Calculated properties

Task: estimate the r2SCAN result for the (110) surface of high-pressure clinoenstatite (MgSiO3) [C2/c] (ending in O over Mg, from the bulk band edges).
Answer: electron affinity 2.16 eV